When a sheet of VS2 is calculated with r²SCAN (remark: doubtful), the electron affinity is 5.6 eV.
When hexagonal K5CuSe3 in P-62m, hexagonal (+1.5% biaxial strain in the (0001) plane) is calculated with PBE, the computed band gap is 0.6 eV.
When unstrained ZnF2 (rutile, P42/mnm) is measured, the highest zone-centre phonon is 522 cm⁻¹ (single crystal, B2g, Raman). When rutile ZnF2 in P42/mnm (+1.6% biaxial strain in the (001) plane) is calculated with PBE (remark: without LO-TO splitting), the highest zone-center phonon is 467 cm⁻¹.
We ran MACE-MPA-0 (machine-learned potential) on tetragonal Mg2ZrTiO6 in P4/mmm, tetragonal and found that its lowest optical phonon at the zone centre (negative if imaginary) is -244.0 cm⁻¹.
When tetragonal MgPbO2 in P4mm, tetragonal is calculated with vdW-DF-cx (remark: doubtful: it relaxed to a cell whose proportions differ from the given one's by over 8%), the volume is 16 Å³ per atom.
When monoclinic ordered W0.375Mo0.625N in Cm, monoclinic (+3% biaxial strain in the (001) plane, other dimensions held) is calculated with PBE, the mean distance to the nearest neighbour is 2.184 Å, the shortest distance from W to its first shell of neighbours is 2.153 Å and the longest distance from W to its first shell of neighbours is 2.292 Å.
When rhombohedral NaLaO2 (sodium lanthanum oxide) in R-3m, rhombohedral is calculated with PBE, the computed band gap is 3.9 eV.
When zircon-type YAsO4 in I41/amd (+1.6% uniaxial strain along [100]) is calculated with PBE0@PBE, the computed smallest direct gap is 6.374 eV.
We ran PBE+U on trigonal Cd2Mn2Ta2O9 in P-3c1, trigonal and found that its largest spin moment on one atom is 4.630 μB.
We ran r²SCAN on TiNbN2 in P-6m2 (at 4 GPa) and found that its lowest optical phonon at the zone centre (negative if imaginary) is 199.1 cm⁻¹.
When RbAu4Cd6 in P-6m2 is calculated with r²SCAN, the volume is 23 Å³ per atom.
When trigonal PbGe2SnTe5 in P3m1, trigonal (at 2 GPa) is calculated with LDA (remark: doubtful), the density of states within about 0.2 eV of the Fermi level is 0.496 states/eV per atom.